First-principles data

zinc blende InAs in F-43m, H_As center, neutral, H relaxed off-center, resembling a vacancy-interstitial pair by r2SCAN meta-GGA (remark: the host's gap nearly or wholly closes in this functional) => spring constant for stretching between hydrogen and each of the 2 closest indium atoms adjacent to it or to its initial position 1.0 eV/Å², radial force constant for the 3rd to 4th shortest H–In contacts (counting In atoms neighbouring H or its unrelaxed site) 0.1 eV/Å²